formula; functional; remark; result
the gas-phase protolysis TiCl4 + (CH3)3CNH2 → Ti((CH3)3CNH)Cl3 + HCl; CCSD(T)//ωB97X-D3(BJ); the same calculation in ωB97M-V missed its lab check on transition metals' reaction enthalpies; reaction enthalpy ΔHr (298 K) 27.8 kJ mol⁻¹
gas-phase reaction GeH4 + HF → GeH3F + H2; r2SCAN-D4//PBE0-D3(BJ); -; ΔrH(298 K) -42.5 kJ mol⁻¹